First-principles data

crystal & symmetry & case & theory & remark & result & experimental value \\
\hline
AgCrTe$_{2}$ & Cm & - & r²SCAN & not the ground state & largest spin moment on one atom 3.248 μB & - \\
cesium hexafluororhenate(IV) & P-3m1 & biaxial ε$_{∥}$ = +1.5%, (0001) plane & B3LYP & - & largest spin moment on one atom 1.552 μB & - \\
manganese iodide & C2/m & - & optB86b-vdW & - & largest spin moment on one atom 4.301 μB & MnI2 (hexagonal, P-3m1): ordered moment 4.6 μB (for Mn, neutron diffraction) \\
Cr1 Li2 O4 Rb1 & I-42m & FM state & PBEsol+SOC & - & largest spin moment on one atom 0.891 μB; largest orbital moment on one atom, in size 0.033 μB & - \\
EuSe2 & P4/nmm & - & HSEsol & - & largest spin moment on one atom 6.476 μB & - \\
NaFeCr$_{2}$O$_{8}$ & C2/m & - & HLE17 & - & largest spin moment on one atom 3.997 μB & - \\
copper(II) chloride & - & two-dimensional crystal, +2.4% in-plane uniaxial strain perpendicular to the shortest lattice vector & r²SCAN & doubtful & largest spin moment on one atom 0.550 μB & - \\
CdMoF6 & R-3 & - & r²SCAN & - & largest spin moment on one atom 1.282 μB & - \\
FrKMnF$_{5}$ & Pmmm & - & M05-2X & - & largest spin moment on one atom 3.738 μB & - \\
β-oxygen & R-3m & at 1 GPa & TASK & - & largest spin moment on one atom 0.670 μB & - \\
Ba2FePtO6 & Fm-3m & +1.6% biaxial strain in the (110) plane & HSE06 & - & largest spin moment on one atom 4.128 μB & - \\
Cs$_{3}$RbRhO$_{4}$ & Cm & - & r²SCAN & - & largest spin moment on one atom 1.625 μB & - \\